DFT results

BeCdSSe in #156
functional: SCAN
conduction-band effective mass: 0.19 m₀

omeiite (OsAs$_{2}$)
functional: GLLB-SC
remark: doubtful
conduction-band effective mass: 0.67 m₀